DFT results

compound, space group, method, calculated band-gap energy [eV]
hafnium molybdenum oxide HfMoO₅, "C2/c, no. 15", DFT-PBE, 2.13
CaB₂O₄ (calcium metaborate), "P2₁/c, no. 14", DFT-HSE06, 8.40
Ag2HgSiTe4, Pmn21, DFT-HSE06, 0.79
Al₂O₇Rb₂Sb₂, "P-3m1, no. 164", DFT-HSE06, 4.64